In4Ga2P3As3 (P3m1), pressurized to 4 GPa
functional: PET-OMat-S (machine-learned potential)
V/N: 25 Å3/atom